First-principles data

## Rh (space group Fm-3m), stretched along [211], otherwise unconstrained
r2SCAN results
remark: run without spin, though a magnetic state lies lower at the highest stress; past the first instability in r2SCAN
lowest phonon frequency (over a small supercell's wavevectors without the translations, negative if imaginary, at 10% tensile strain): -1.93 THz
lowest phonon frequency (over a small supercell's wavevectors without the translations, negative if imaginary, at 12.5% tensile strain): -2.59 THz

## amorphous In-Ga-Zn-O (In:Ga:Zn = 10:1:1), O atom (neighbours Zn at 2.02 Å (which has 5 O), In at 2.12 Å (6 O), In at 2.12 Å (5 O), In at 2.33 Å (6 O)), quenched sample no. 5, free of defects, convolved with a 1 eV broadening function, energies calibrated on the observed peak of ZnO
r2SCAN with a full core hole results
remark: not checked against measurements; a learned potential made the glass
peak cross-section of the O K-edge absorption (1st of 3 peaks): 0.77 Mb
peak cross-section of the O K-edge absorption (2nd of 3 peaks): 1.01 Mb
peak cross-section of the O K-edge absorption (3rd of 3 peaks): 0.34 Mb